[revPBE] Cd2SeS (space group P4/mmm) (remark: doubtful: it includes the strain energy of another functional's geometry): mixing enthalpy with respect to Fm-3m CdS and Fm-3m CdSe = 14.88 meV/atom
[PBE] Ca2PbO4 (space group Pbam), (010) surface, 14.9 Å film: specific surface energy = 0.97 J/m^2
[PBE] Sc2YInN4 (space group Pmm2), neutral vacant N site (site 2 of 4), 32-site supercell: average outward displacement of the defect's nearest neighbors = -0.004 Å, maximum atomic displacement in the host lattice = 0.118 Å
[PET-OMat-S+D3(BJ) (machine-learned potential)] InCuGeSe4 (space group I-4), neutral antisite Cu on the In sublattice, 35-atom simulation cell, with respect to the elemental phases: formation energy E_f = 1.60 eV
[LDA] TiSSe (space group P-3m1), neutral vacant Ti site (next to 6 S), 24-site supercell: near-Fermi-level density of states (DOS, window half-width ≈ 0.4 eV) = 0.467 states/eV per atom
[AM05] NiPdSi2(010) slab (space group Pmn2_1), d_slab = 16.0 Å: near-Fermi-level density of states (DOS, window half-width ≈ 0.2 eV) = 0.380 states/eV per atom
[LDA] MnCoPt3Ni3 (space group P-4m2), neutral C interstitial, 32-atom cell: near-Fermi-level density of states (DOS, window half-width ≈ 0.4 eV) = 1.270 states/eV per atom, spin polarization near the Fermi level = 39.22 %, maximum site-projected spin moment = 2.852 μ_B
[PBE] CoVSi (space group F-43m), Sn at the Si position, 1 of 8 replaced: a = 5.468 Å, average nearest-neighbor distance at the 4-coordinate dopant site = 2.458 Å, volume change per atom = 2.875 %
[BLYP] NiCu3(111) slab (space group Pm-3m), d_slab = 8.2 Å: near-Fermi-level density of states (DOS, window half-width ≈ 0.2 eV) = 0.470 states/eV per atom
[PBE] CSi3 (space group P3m1), (11-20) surface, 5.1 Å film: specific surface energy = 0.90 J/m^2
[PBEsol] AlGa5N3P3 (space group P3m1), neutral vacant Ga site (site 5 of 5), 48-site supercell (remark: doubtful: the result may have an error that comes from the set-up or the analysis): average outward displacement of the defect's nearest neighbors = 0.277 Å
[PBEsol] TaTiGe2Si2 (space group F222): near-Fermi-level density of states (DOS, window half-width ≈ 0.4 eV) = 0.296 states/eV per atom